formula & space group & theory & static dielectric constant \\
\hline
Ba2ScPaO6 & C2/m & LDA & 23.9 \\
BeB2S4 & Pc & r²SCAN & 7.5 \\
tetragonal TiSnO3 & - & r²SCAN & 57.7 \\
NaBa4Be2Zr2B6O18ICl2 & P4_2nm & r²SCAN & 9.6 \\